{"formula": "orthorhombic LaZnAl2", "sg": "Pnma, no. 62", "xc": "r²SCAN", "average interband ε₂ between 800 and 2500 nm": 26}